Relaxed structures from a DFT study of Ti on W's site at the 1/2⟨111⟩ edge dislocation in W (Im-3m)

They can include metastable forms and reference structures, such as a clean host or a free molecule. Learned potentials proposed many of the starting structures, and made any amorphous part.

The defect in the dipole's cell (TiW608), relaxed in PBEsol with the first 427 atoms held:
609
Lattice="39.8148 0 0 0.4843 31.2347 -2.5757 0 0 7.7272" pbc="T T T"
W 0.711 15.689 -1.291
W 3.355 15.82 -1.294
W 16.659 15.759 -1.286
W 6.01 15.929 -1.294
W 14.012 15.882 -1.284
W 8.679 15.984 -1.291
W 11.351 15.967 -1.287
W 0.592 20.234 -1.29
W 3.272 20.339 -1.292
W 16.762 20.297 -1.286
W 5.967 20.417 -1.292
W 11.377 20.444 -1.288
W 14.076 20.389 -1.286
W 8.672 20.455 -1.29
W 0.388 24.712 -1.285
W 3.152 24.807 -1.289
W 16.925 24.777 -1.291
W 5.909 24.88 -1.291
W 8.663 24.918 -1.29
W 11.415 24.911 -1.289
W 14.168 24.861 -1.289
W 22.781 28.905 -1.29
W 19.92 29.047 -1.291
W 37.164 28.962 -1.287
W 40.011 29.091 -1.287
W 3.028 29.21 -1.289
W 17.08 29.177 -1.29
W 5.849 29.31 -1.29
W 14.257 29.289 -1.29
W 8.653 29.368 -1.291
W 11.45 29.361 -1.29
W 5.374 9.097 -0.057
W 7.901 9.272 -0.063
W 0.574 0.068 -0.001
W 17.627 0.074 -0.002
W 3.426 0.197 -0.001
W 14.772 0.211 -0.003
W 6.273 0.311 -0.003
W 11.928 0.324 0
W 9.102 0.365 -0.002
W 26.237 4.12 -0.001
W 29.012 4.095 0
W 31.789 4.123 0.001
W 23.455 4.192 0
W 34.573 4.195 0
W 20.657 4.295 0.002
W 37.372 4.295 -0.003
W 0.37 4.408 -0.006
W 17.84 4.415 0.005
W 3.21 4.536 -0.01
W 14.991 4.553 0.006
W 6.105 4.687 -0.01
W 12.079 4.715 -0.001
W 9.093 4.819 0
W 23.569 8.638 -0.002
W 26.292 8.576 -0.002
W 29.019 8.553 -0.001
W 31.748 8.574 0.001
W 34.474 8.634 0.002
W 20.855 8.729 0.001
W 37.193 8.722 -0.002
W 18.154 8.838 0.008
W 39.901 8.827 -0.008
W 2.76 8.949 -0.023
W 15.489 8.968 0.026
W 10.375 9.293 0.041
W 18.364 13.384 -0.001
W 39.701 13.363 0
W 2.523 13.502 -0.004
W 15.731 13.528 0.002
W 5.157 13.643 -0.005
W 7.801 13.742 -0.004
W 13.098 13.666 0.002
W 10.452 13.753 0
W 2.43 18.047 -0.005
W 5.097 18.148 -0.005
W 15.82 18.071 0.002
W 7.779 18.21 -0.003
W 10.468 18.217 0
W 13.151 18.166 0.002
W 2.308 22.552 -0.002
W 5.031 22.632 -0.004
W 15.933 22.578 -0.001
W 7.758 22.681 -0.003
W 10.486 22.687 -0.001
W 13.212 22.651 0
W 18.875 26.91 -0.005
W 39.164 26.873 0.003
W 2.158 26.983 0
W 16.072 27.02 -0.002
W 4.952 27.076 -0.002
W 7.733 27.134 -0.003
W 10.508 27.145 -0.002
W 13.285 27.104 -0.001
W 27.611 30.897 -0.001
W 30.434 30.887 0.001
W 24.773 30.992 0
W 33.269 30.965 0
W 21.919 31.124 0
W 36.119 31.087 -0.002
W 38.972 31.217 -0.001
W 12.895 9.13 0.063
W 7.845 6.914 1.249
W 25.276 1.925 1.288
W 28.078 1.872 1.288
W 30.875 1.887 1.288
W 22.458 2.027 1.288
W 33.685 1.962 1.288
W 36.509 2.071 1.286
W 19.623 2.152 1.289
W 39.346 2.193 1.285
W 2.385 2.325 1.284
W 16.77 2.29 1.288
W 13.895 2.44 1.286
W 5.261 2.468 1.286
W 8.141 2.579 1.282
W 11.014 2.568 1.288
W 28.098 6.325 1.287
W 30.85 6.332 1.288
W 22.591 6.436 1.289
W 25.346 6.362 1.287
W 33.605 6.383 1.288
W 19.829 6.534 1.292
W 36.365 6.465 1.286
W 17.058 6.646 1.3
W 39.13 6.564 1.281
W 2.091 6.674 1.271
W 4.908 6.789 1.259
W 14.248 6.765 1.31
W 11.331 6.902 1.325
W 36.219 10.936 1.29
W 20.054 11.022 1.287
W 38.894 11.047 1.287
W 17.401 11.149 1.293
W 1.731 11.175 1.279
W 4.355 11.326 1.27
W 14.775 11.3 1.302
W 6.958 11.479 1.267
W 9.565 11.543 1.288
W 12.173 11.461 1.306
W 1.592 15.734 1.284
W 17.539 15.714 1.289
W 14.896 15.844 1.292
W 4.239 15.86 1.281
W 12.24 15.945 1.29
W 6.899 15.955 1.283
W 9.57 15.986 1.287
W 1.483 20.271 1.284
W 17.653 20.261 1.288
W 4.169 20.369 1.283
W 6.868 20.435 1.285
W 12.278 20.431 1.289
W 14.973 20.361 1.29
W 9.574 20.457 1.287
W 1.309 24.746 1.289
W 17.845 24.745 1.283
W 4.072 24.835 1.286
W 15.086 24.836 1.286
W 6.828 24.898 1.285
W 9.58 24.921 1.286
W 12.332 24.899 1.287
W 35.253 28.87 1.289
W 20.871 29.001 1.285
W 38.115 29.006 1.289
W 1.141 29.131 1.288
W 18.025 29.135 1.285
W 3.97 29.246 1.286
W 6.786 29.336 1.285
W 12.383 29.343 1.285
W 15.196 29.255 1.286
W 9.586 29.374 1.285
W 3.644 8.994 2.544
W 6.228 9.16 2.504
W 8.746 9.3 2.54
W 18.579 0.028 2.575
W 1.525 0.112 2.575
W 4.377 0.238 2.574
W 15.724 0.166 2.573
W 7.218 0.338 2.571
W 12.874 0.291 2.574
W 10.042 0.362 2.574
W 27.163 4.106 2.575
W 29.937 4.099 2.576
W 32.716 4.143 2.576
W 24.384 4.164 2.575
W 35.505 4.226 2.575
W 21.591 4.258 2.577
W 38.308 4.331 2.572
W 1.313 4.449 2.568
W 18.781 4.373 2.579
W 15.946 4.505 2.583
W 4.167 4.583 2.566
W 7.089 4.737 2.574
W 13.058 4.661 2.581
W 10.076 4.81 2.566
W 24.476 8.614 2.573
W 27.2 8.563 2.574
W 29.928 8.555 2.576
W 32.656 8.59 2.577
W 21.758 8.696 2.575
W 35.381 8.661 2.577
W 19.052 8.8 2.581
W 38.098 8.755 2.572
W 0.982 8.865 2.564
W 16.375 8.921 2.593
W 13.754 9.07 2.625
W 11.222 9.255 2.642
W 19.244 13.339 2.574
W 37.936 13.276 2.577
W 0.766 13.408 2.574
W 16.608 13.479 2.577
W 3.401 13.55 2.571
W 13.976 13.623 2.578
W 6.037 13.683 2.571
W 11.336 13.732 2.577
W 8.685 13.758 2.573
W 0.66 17.966 2.572
W 16.705 18.033 2.577
W 3.317 18.084 2.57
W 14.043 18.138 2.578
W 5.99 18.174 2.571
W 8.675 18.219 2.573
W 11.364 18.205 2.576
W 0.498 22.487 2.577
W 16.838 22.548 2.574
W 3.215 22.581 2.572
W 14.12 22.63 2.576
W 5.939 22.653 2.572
W 8.667 22.688 2.573
W 11.395 22.68 2.575
W 19.814 26.871 2.57
W 40.102 26.911 2.577
W 3.09 27.016 2.574
W 17.005 26.986 2.572
W 5.88 27.1 2.573
W 8.658 27.144 2.573
W 11.433 27.137 2.574
W 14.212 27.08 2.574
W 28.553 30.881 2.576
W 31.377 30.904 2.578
W 25.72 30.953 2.575
W 34.218 31.004 2.575
W 22.871 31.078 2.576
W 37.07 31.13 2.574
W 20.015 31.216 2.575
W 3.022 6.712 3.841
W 5.87 6.835 3.829
W 5.223 11.382 3.842
W 7.826 11.514 3.846
W 26.212 1.9 3.864
W 29.01 1.869 3.864
W 31.81 1.906 3.864
W 23.399 1.989 3.863
W 34.625 1.996 3.863
W 20.57 2.109 3.864
W 37.454 2.111 3.861
W 0.48 2.236 3.86
W 17.724 2.243 3.864
W 3.342 2.372 3.86
W 14.856 2.39 3.862
W 6.223 2.512 3.862
W 11.973 2.532 3.86
W 9.099 2.584 3.859
W 26.263 6.345 3.862
W 29.015 6.322 3.863
W 31.768 6.345 3.864
W 23.51 6.408 3.863
W 34.524 6.407 3.863
W 20.75 6.499 3.866
W 37.286 6.497 3.86
W 0.238 6.599 3.854
W 17.984 6.607 3.872
W 15.193 6.724 3.884
W 8.96 6.919 3.85
W 12.319 6.864 3.899
W 20.943 10.983 3.861
W 37.113 10.971 3.865
W 18.283 11.105 3.866
W 39.78 11.088 3.86
W 2.609 11.222 3.852
W 15.648 11.246 3.874
W 13.041 11.413 3.883
W 10.437 11.53 3.874
W 39.646 15.643 3.862
W 18.419 15.668 3.863
W 2.473 15.778 3.858
W 15.778 15.802 3.867
W 5.124 15.897 3.857
W 13.127 15.916 3.867
W 7.788 15.974 3.86
W 10.46 15.981 3.864
W 2.377 20.306 3.859
W 15.868 20.331 3.865
W 5.068 20.395 3.859
W 7.77 20.447 3.861
W 13.178 20.412 3.865
W 10.476 20.453 3.863
W 18.767 24.71 3.857
W 39.28 24.678 3.868
W 2.231 24.778 3.863
W 16.005 24.808 3.861
W 4.99 24.859 3.861
W 7.746 24.911 3.861
W 10.498 24.919 3.862
W 13.25 24.882 3.862
W 36.209 28.917 3.865
W 21.824 28.954 3.861
W 39.063 29.049 3.864
W 18.971 29.092 3.86
W 2.086 29.171 3.863
W 16.137 29.217 3.861
W 4.91 29.28 3.861
W 13.319 29.319 3.861
W 7.72 29.356 3.861
W 10.518 29.371 3.861
W 16.676 0.12 5.149
W 5.325 0.277 5.149
W 13.822 0.253 5.149
W 8.161 0.356 5.148
W 36.438 4.259 5.149
W 39.246 4.369 5.146
W 2.259 4.491 5.142
W 5.133 4.634 5.141
W 11.078 4.768 5.137
W 25.384 8.593 5.149
W 39.001 8.79 5.146
W 1.873 8.905 5.135
W 4.513 9.043 5.108
W 7.064 9.223 5.073
W 20.125 13.295 5.148
W 1.645 13.455 5.149
W 4.278 13.598 5.146
W 6.918 13.717 5.147
W 1.544 18.008 5.147
W 4.206 18.118 5.146
W 6.884 18.195 5.147
W 17.742 22.515 5.148
W 4.122 22.608 5.147
W 6.848 22.669 5.148
W 17.939 26.949 5.147
W 6.806 27.119 5.148
W 9.583 27.148 5.149
W 15.141 27.052 5.149
W 39.438 0.025 5.15
W 2.475 0.155 5.151
W 10.984 0.347 5.151
W 25.311 4.14 5.151
W 28.088 4.098 5.151
W 30.863 4.108 5.152
W 22.524 4.224 5.152
W 33.644 4.167 5.151
W 19.72 4.334 5.154
W 16.896 4.459 5.158
W 14.028 4.606 5.156
W 8.095 4.783 5.159
W 28.11 8.556 5.15
W 30.838 8.562 5.152
W 33.565 8.611 5.153
W 22.663 8.666 5.15
W 36.287 8.69 5.151
W 19.952 8.763 5.154
W 17.263 8.878 5.163
W 14.616 9.017 5.187
W 12.057 9.2 5.225
W 9.556 9.3 5.156
W 38.819 13.319 5.152
W 17.486 13.431 5.151
W 14.854 13.577 5.154
W 12.218 13.703 5.154
W 9.568 13.762 5.15
W 17.589 17.992 5.153
W 14.932 18.106 5.154
W 9.572 18.221 5.15
W 12.259 18.189 5.153
W 1.403 22.52 5.151
W 15.027 22.606 5.151
W 9.577 22.69 5.15
W 12.304 22.668 5.151
W 38.225 26.834 5.155
W 1.223 26.947 5.152
W 4.022 27.047 5.15
W 12.358 27.123 5.15
W 26.667 30.92 5.15
W 29.493 30.878 5.151
W 32.322 30.931 5.152
W 23.822 31.034 5.152
W 35.168 31.045 5.15
W 20.968 31.17 5.151
W 38.021 31.173 5.15
W 27.145 1.883 6.44
W 29.943 1.875 6.44
W 32.746 1.932 6.439
W 24.338 1.955 6.439
W 35.567 2.032 6.438
W 21.515 2.067 6.44
W 18.675 2.197 6.44
W 38.399 2.151 6.436
W 1.431 2.28 6.436
W 15.814 2.339 6.439
W 4.301 2.42 6.437
W 12.933 2.49 6.436
W 7.182 2.55 6.436
W 10.057 2.582 6.439
W 27.181 6.332 6.438
W 29.933 6.325 6.439
W 24.428 6.383 6.439
W 32.686 6.362 6.44
W 35.444 6.435 6.438
W 21.671 6.467 6.441
W 38.208 6.53 6.435
W 1.163 6.636 6.426
W 18.907 6.569 6.446
W 3.961 6.749 6.413
W 6.849 6.882 6.393
W 21.835 10.947 6.436
W 38.005 11.008 6.439
W 0.849 11.131 6.433
W 19.167 11.063 6.44
W 16.523 11.196 6.447
W 3.483 11.273 6.424
W 6.089 11.435 6.417
W 8.694 11.537 6.429
W 16.128 6.685 6.456
W 13.293 6.811 6.466
W 10.273 6.922 6.451
W 13.906 11.357 6.457
W 11.304 11.501 6.455
W 19.299 15.622 -1.289
W 27.301 19.742 -1.303
W 29.904 19.705 -1.281
W 32.504 19.808 -1.273
W 24.695 19.887 -1.302
W 22.077 20.047 -1.298
W 35.109 19.97 -1.278
W 37.745 20.111 -1.284
W 19.43 20.181 -1.29
W 28.31 24.313 -1.305
W 25.302 24.432 -1.318
W 34.635 24.493 -1.263
W 22.468 24.558 -1.307
W 37.432 24.605 -1.277
W 19.689 24.674 -1.296
W 28.538 28.66 -1.289
W 31.413 28.692 -1.287
W 25.662 28.753 -1.286
W 34.295 28.822 -1.287
W 31.749 24.359 -1.242
W 26.539 22.046 -0.075
W 29.024 13.026 -0.001
W 31.713 13.048 0.002
W 23.664 13.137 -0.005
W 26.337 13.055 -0.004
W 34.39 13.124 0.003
W 37.052 13.235 0.002
W 21.007 13.252 -0.003
W 26.378 17.538 -0.002
W 29.028 17.48 -0.001
W 31.679 17.524 0
W 34.316 17.645 0.002
W 23.744 17.667 -0.004
W 21.112 17.813 -0.001
W 36.95 17.788 0
W 18.472 17.949 0.001
W 39.592 17.923 -0.003
W 29.038 21.947 -0.007
W 23.981 22.226 -0.036
W 34.08 22.199 0.04
W 36.721 22.336 0.014
W 21.335 22.365 -0.013
W 18.645 22.48 -0.005
W 39.409 22.451 0.004
W 27.52 26.473 0.012
W 30.501 26.458 -0.01
W 24.567 26.637 -0.007
W 33.464 26.608 0.009
W 21.7 26.784 -0.009
W 36.337 26.75 0.008
W 31.53 22.023 0.076
W 26.275 24.379 1.248
W 25.418 10.832 1.284
W 28.12 10.79 1.286
W 30.826 10.797 1.288
W 33.528 10.847 1.29
W 22.728 10.913 1.284
W 25.47 15.328 1.28
W 28.133 15.262 1.283
W 30.805 15.275 1.293
W 33.471 15.348 1.293
W 22.818 15.442 1.282
W 36.122 15.465 1.291
W 20.178 15.576 1.286
W 38.765 15.599 1.287
W 28.156 19.712 1.277
W 30.76 19.729 1.3
W 25.558 19.83 1.271
W 33.367 19.862 1.302
W 22.952 19.997 1.278
W 35.983 20.02 1.298
W 20.315 20.138 1.284
W 38.63 20.154 1.289
W 29.66 24.316 1.305
W 32.727 24.408 1.322
W 23.403 24.52 1.265
W 35.573 24.529 1.308
W 20.612 24.636 1.277
W 38.357 24.642 1.296
W 26.623 28.711 1.289
W 29.497 28.657 1.291
W 32.372 28.73 1.287
W 23.739 28.854 1.287
W 27.377 21.981 2.51
W 24.845 22.175 2.526
W 27.232 13.039 2.572
W 29.92 13.026 2.576
W 24.553 13.105 2.572
W 32.605 13.071 2.578
W 21.891 13.212 2.572
W 35.279 13.158 2.578
W 27.266 17.517 2.576
W 29.91 17.484 2.575
W 24.622 17.618 2.571
W 32.555 17.561 2.576
W 35.192 17.694 2.579
W 21.991 17.766 2.574
W 37.829 17.834 2.575
W 19.353 17.905 2.576
W 29.843 21.944 2.614
W 32.358 22.083 2.643
W 34.947 22.246 2.605
W 22.224 22.321 2.558
W 19.545 22.444 2.569
W 37.612 22.376 2.585
W 28.521 26.43 2.583
W 31.508 26.506 2.579
W 25.537 26.582 2.568
W 22.649 26.739 2.567
W 34.429 26.659 2.585
W 37.282 26.793 2.582
W 26.431 19.781 3.848
W 23.834 19.943 3.85
W 27.261 24.342 3.819
W 24.348 24.478 3.84
W 21.538 24.597 3.849
W 26.318 10.813 3.861
W 29.022 10.787 3.862
W 31.727 10.809 3.864
W 23.624 10.883 3.859
W 34.426 10.875 3.866
W 26.356 15.298 3.857
W 29.026 15.257 3.862
W 31.698 15.288 3.868
W 23.702 15.401 3.858
W 34.356 15.384 3.868
W 21.058 15.531 3.861
W 37.004 15.509 3.865
Ti 29.03 19.702 3.861
W 31.63 19.762 3.878
W 34.227 19.916 3.878
W 21.198 20.094 3.857
W 36.862 20.067 3.869
W 18.545 20.222 3.863
W 39.515 20.194 3.863
W 30.756 24.331 3.908
W 33.687 24.453 3.891
W 36.505 24.567 3.879
W 27.581 28.674 3.861
W 30.454 28.663 3.869
W 24.7 28.803 3.863
W 33.334 28.775 3.864
W 28.128 13.029 5.149
W 25.446 13.08 5.147
W 22.777 13.173 5.147
W 30.79 17.507 5.149
W 25.503 17.579 5.149
W 22.869 17.717 5.147
W 38.71 17.879 5.15
W 28.225 21.951 5.104
W 25.709 22.113 5.088
W 23.111 22.274 5.125
W 20.444 22.405 5.142
W 26.517 26.527 5.149
W 23.604 26.69 5.143
W 20.755 26.828 5.145
W 30.817 13.034 5.153
W 33.499 13.094 5.154
W 36.166 13.195 5.154
W 28.146 17.489 5.15
W 33.437 17.598 5.154
W 36.07 17.741 5.152
W 20.234 17.86 5.151
W 30.69 21.963 5.21
W 33.218 22.148 5.206
W 35.832 22.292 5.171
W 38.51 22.414 5.158
W 29.502 26.421 5.151
W 32.491 26.557 5.161
W 35.386 26.706 5.16
W 27.219 10.8 6.437
W 29.924 10.788 6.439
W 32.628 10.826 6.441
W 24.519 10.854 6.435
W 35.324 10.904 6.442
W 27.248 15.282 6.432
W 29.919 15.258 6.442
W 32.585 15.314 6.445
W 24.586 15.363 6.433
W 35.24 15.423 6.443
W 21.938 15.486 6.435
W 37.884 15.554 6.44
